Crystal & Space group & Method & Result \\
\hline
ordered In0.8Ga0.2P0.8As0.2 & Imm2, #44 & MACE-MPA-0 (machine-learned potential) & isotropic shear modulus μ (Hill approximation) 28.31 GPa; polycrystalline Young's modulus (Hill) 74.25 GPa; Poisson's ratio (Voigt–Reuss–Hill average) 0.312; theoretical Vickers hardness (H_v, empirical model) 4.274 GPa; longitudinal wave speed c_L in a polycrystal 4.721 km/s; aggregate shear-wave velocity V_S 2.470 km/s \\
KC & I4_1/acd, #142 & GGA-PBEsol & isotropic shear modulus μ (Hill approximation) 8.76 GPa; polycrystalline Young's modulus (Hill) 23.17 GPa; elastic stiffness constant C11 33.18 GPa; elastic stiffness constant C12 17.23 GPa; elastic stiffness constant C13 14.07 GPa \\
Zr2N2O & I4/mmm & GGA-PBEsol & isotropic shear modulus μ (Hill approximation) 38.71 GPa; polycrystalline Young's modulus (Hill) 107.3 GPa; Poisson's ratio (Voigt–Reuss–Hill average) 0.386; longitudinal wave speed c_L in a polycrystal 6.974 km/s; aggregate shear-wave velocity V_S 3.006 km/s \\
GaNO4 & I-4, #82 & GGA-PBEsol & isotropic shear modulus μ (Hill approximation) 25.78 GPa; polycrystalline Young's modulus (Hill) 66.80 GPa; elastic stiffness constant C11 94.12 GPa; elastic stiffness constant C12 19.26 GPa; elastic stiffness constant C13 48.49 GPa \\